First-principles data

## aqueous oxidation of the Si-Si bond of SiH(OH)-SiH2 in the ring SiH(OH)(SiH2)5 (a cluster model of amorphous silicon) by peracetic acid, reactants plus 3 explicit H2O, etchant conc. 1 M, multistep oxidative route
ωB97M-V/SMD//B3LYP-D4 results
remark: this method missed its lab check
Gibbs free energy of the reactant complex relative to the separated reactants at 25 °C: 17.9 kJ/mol
ΔG(INT) vs. separated reactants (adduct, 25 °C): 64.9 kJ/mol
relative Gibbs energy of TS2 at 25 °C (forming Si–O, breaking Si–Si and O–O, separated reactants = 0): 77.4 kJ/mol
Gibbs energy ΔG of the post-reactive complex relative to the reactants at infinite separation (25 °C): -503.0 kJ/mol

## aqueous SiH3-GeH3 + HF + H3O⁺ reaction (Si–Ge cleavage, SiGe cluster model), 1 M pre-complexed etchant, +3 explicit H2O, direct reaction, no adduct formed
LC-ωPBE-D3(BJ)/SMD//B3LYP-D4 results
remark: this method missed its lab check
Gibbs free energy of the reactant complex relative to the separated reactants at 25 °C: 27.5 kJ/mol
ΔG‡ relative to separated reactants (Si–F forming, Si–Ge breaking, 3 H transfers, 25 °C): 133.8 kJ/mol
Gibbs energy ΔG of the post-reactive complex relative to the reactants at infinite separation (25 °C): -46.6 kJ/mol